DFT results

| crystal | symmetry | system | method | remark | result |
|---|---|---|---|---|---|
| BiInSn2S5 | Cmc21 | - | r²SCAN+rVV10 | - | atomic volume 24.9 Å^3/atom |
| orthorhombic YF3 | - | migration of the P interstitial, 5+ charge state | r²SCAN | 1 of the search's elastic bands or relaxations gave no result, which could hide a lower path | migration barrier along [0 1 0] 2.75 eV; upper-bound migration barrier for 3D percolation 3.31 eV |
| YWB4 | Pbam | (100) surface plane, terminated by B (out of YWB), with B, YW (out of YWB), B, B, B, B, YWB, B, B, YWB and B beneath | r²SCAN | - | mean in-plane tensile surface stress 1.2 N/m |
| AgP15 | P-1 | C_P defect, site 2i at 0.12 0.65 0.64 | HSE06 | - | acceptor ionization energy (0/-) 0.60 eV; trap depth Ec − Et (0/-) 1.04 eV |